{"formula": "the reaction Rh(CH2CHCCH2)(Cp)* → Rh(Cp)* + CH2CHCCH2* on Rh(111)", "xc": "harmonic transition-state theory on RPBE//rev-vdW-DF2", "decadic logarithm of the forward rate coefficient in s⁻¹ at 200 °C": 12.0, "decadic logarithm of the forward rate coefficient in s⁻¹ at 300 °C": 12.1, "decadic logarithm of the forward rate coefficient in s⁻¹ at 400 °C": 12.2, "log10 of the reverse reaction rate per site in s⁻¹ at unit coverages and 300 °C": 9.9}
{"formula": "interstitial H in amorphous InGaZnO4 of low density (4.75 g/cm³)", "case": "168-atom sample no. 6", "xc": "DD-PBE0", "remark": "a learned potential made the glass; the activation energy is too high, to judge by measurements", "activation energy for long-range migration out of the deepest trap site, charge +1 [eV]": 1.54}
{"formula": "non-crystalline In-Ga oxide of metal composition In:Ga = 1:2", "case": "Ga atom (bonded to 6 O; 2.85 Å from the defect) at interstitial H (charge +1; as a hydroxyl; nearest metals Ga at 2.3 Å, In at 2.5 Å, In at 2.5 Å, Ga at 2.7 Å and Ga at 2.9 Å)", "xc": "LAK on r2SCAN geometries", "remark": "such values missed their lab check; a learned potential made the glass", "⁷¹Ga QCC (C_Q) [MHz]": 16.1}
{"formula": "amorphous mixed oxide of indium, gallium and zinc in the atomic proportions 1:3:2", "case": "O atom (neighbours Ga at 1.84 Å (which has 4 O), Ga at 1.84 Å (3 O), Zn at 2.09 Å (5 O); 2.59 Å from the defect) at an O vacancy (charge +1; the missing O was bonded to 1 In, 1 Ga and 2 Zn; nearest metals Ga at 1.6 Å, Zn at 1.8 Å, In at 2.6 Å, Zn at 2.8 Å and Ga at 3.4 Å)", "xc": "HSE06 on r2SCAN geometries", "remark": "a learned potential made the glass; this form is never the stable one in HSE06", "s-projected atomic spin population (PAW sphere) [electrons]": 0.004, "p-electron spin moment of the atom within its PAW sphere [electrons]": 0.057}